clean Si(111)-(2×2) adatom–rest-atom surface, etch step COF2(g) → COF (on 1 Si) + F (on 1 Si) (COF2 breaking its C-F bond), in-plane supercell area: 1.54 nm2
functional: r2SCAN+rVV10
remark: other bonds change too; the saddle covers only a later part of the step
r(F-C) at the TS, bond broken: 1.62 Å
lower limit of the imaginary vibrational frequency at the transition state: 140 cm-1